DFT results

With r2SCAN, we obtain for V3PdN (Pm-3m) a K_0 of 207 GPa.
Calculations on Zr₄TiZn₃ (#123) with r2SCAN yield a K_0 of 107 GPa.
With r2SCAN, we obtain for KPO₂F₂ (#62) a K_0 of 20 GPa.
With r2SCAN, we obtain for SnSiF₆ (#15) a K_0 of 28 GPa.